DFT results

formula & theory & remark & result \\
\hline
non-crystalline 78HfO$_2$–22Lu$_2$O$_3$ (mol%) & r²SCAN+rVV10 & a learned potential made the glass & specific mass 9.46 g/cc \\
amorphous Hf62Sc24Al14 oxide & r²SCAN+rVV10 & a learned potential made the glass & gravimetric density 7.533 g/cc; elastic modulus (E) 143.921 GPa; avg. CN of cations 6.033; mean bond length 2.075 Å; formation energy -3.677 eV/atom \\
amorphous Al35Ti35Ta30 oxide & r²SCAN+rVV10 & a learned potential made the glass & gravimetric density 5.381 g/cc; elastic modulus (E) 129.411 GPa; avg. CN of cations 5.394; mean bond length 1.917 Å; formation energy -3.173 eV/atom \\
non-crystalline Ge$_{27}$Ag$_{18}$Te$_{30}$Se$_{25}$ & r²SCAN+rVV10 & a learned potential made the glass & specific mass 5.85 g/cc \\
non-crystalline Ge$_5$Se$_{63}$Te$_{32}$ & r²SCAN+rVV10 & a learned potential made the glass & specific mass 4.81 g/cc \\
amorphous Zr41Hf33La26 oxynitride with 14% N & r²SCAN+rVV10 & a learned potential made the glass & gravimetric density 7.085 g/cc; elastic modulus (E) 131.430 GPa; avg. CN of cations 6.442; mean bond length 2.241 Å; formation energy -3.421 eV/atom \\
non-crystalline 92.5SiO$_2$–7.5Na$_2$O (mol%) & r²SCAN+rVV10 & a learned potential made the glass & gravimetric density 2.287 g/cc; elastic modulus (E) 61.150 GPa; avg. CN of cations 4.148; mean bond length 1.757 Å; formation energy -2.913 eV/atom \\
amorphous Si88Zr12 oxynitride with 78% N & r²SCAN+rVV10 & a learned potential made the glass & gravimetric density 3.375 g/cc; elastic modulus (E) 207.725 GPa; avg. CN of cations 4.256; mean bond length 1.805 Å; formation energy -1.504 eV/atom \\